First-principles data

Formula; Symmetry; System; Theory; Remark; Compressive Cauchy stress at a compressive strain of 8% [GPa]; Compressive Cauchy stress at a compressive strain of 10% [GPa]; Compressive Cauchy stress at a compressive strain of 11% [GPa]; Compressive Cauchy stress at a compressive strain of 12% [GPa]
GeTe; R3m; polar rhombohedral structure, in compression along [0001], other stresses relaxed; DFT (PBEsol); past the first instability in r2SCAN; 3.77; 4.55; 4.80; 4.86